{"compound": "amorphous HfO2 film on a monolayer of WSe2", "system": "Se atom (bonded to 3 W at 2.51 to 2.53 Å and 1 Hf at 3.33 Å; 1.6 Å into the monolayer WSe2 from the interface) in a stack", "method": "PBEsol ΔSCF on HSE06+D3(BJ) geometries", "remark": "atoms' shifts narrowly missed their lab check; one small model of the interface", "core-level Se 3d binding-energy shift (relative to the mean line inside the monolayer WSe2) [eV]": 0.21, "initial-state part of the Se 3d shift (relative to the mean line inside the monolayer WSe2) [eV]": 0.22, "final-state (screening) part of the Se 3d shift (relative to the mean line inside the monolayer WSe2) [eV]": -0.01}
{"compound": "2H-tungsten diselenide", "space_group": "P6_3/mmc, no. 194", "system": "Cl(Se)-Cl(Se), 2H polytype, at the measured lattice, charge 0, atom: Se with 3 W at 2.52 to 2.55 Å and 1 Cl at 3.24 Å, 3.2 Å from the defect", "method": "r2SCAN ΔSCF", "remark": "such values missed their lab check, which had only other elements", "Se 3d core-level shift (CLS) referenced to the ideal bulk crystal [eV]": 0.04, "initial-state component of the selenium 3d XPS chemical shift, referenced to the defect-free host [eV]": 0.08, "ΔEB(Se 3d) due to final-state effects (vs. the pristine host) [eV]": -0.04}